## AgCuCdSnSe4 (I-4), Ag on Cd's site
r2SCAN+rVV10 with HSE06 band edges results
unpaired-spin count for q = 0: 1
unpaired-spin count for q = -1: 0.00

## CuAu-ordered Ga₀.₅Al₀.₅As (P4̄m2), Co at the Ga position (Co_Ga), in the growth that favours it most
r2SCAN with HSE06 band edges results
formation energy for EF in the middle of the band gap: 0.97 eV

## AgInGa₄Te₈ (C2), (001)-oriented surface, outermost layer Te, subsurface Ga, Te and Te, from the bulk band edges
HSE06 hybrid DFT results
IP: 5.2 eV

## FLiBe (R3̄), (112̄0)-oriented surface, outermost layer half a plane of F, subsurface 2 F and Li₂Be, from the bulk band edges
r2SCAN meta-GGA results
electron affinity: 1.2 eV